Calculated properties

Sn2Sr4Sb3P in Cm
functional: DFT (LDA)
remark: doubtful: it includes the strain energy of another functional's geometry
energy of mixing from Sr2SnSb2 and Sr2SnP2 in the Cmc21 structure: 26.55 meV/atom